compound, space group, functional, enthalpy of formation [eV atom⁻¹]
BaPdAgIn, "R3m, no. 160", hybrid DFT (HSE06), -0.5